DFT results

Ga₄In₃N₈Sc (space group Pm, monoclinic), As_{N} (site 8 of 8), 1 in every 16 substituted; LDA (remark: doubtful: it includes the strain energy of another functional's geometry); substitution energy E_sub 2.2 eV
BaGePtSr (space group R3m, rhombohedral), Ga_{Ge}, 1 in every 7 substituted; PBEsol+SOC; substitution energy E_sub 0.3 eV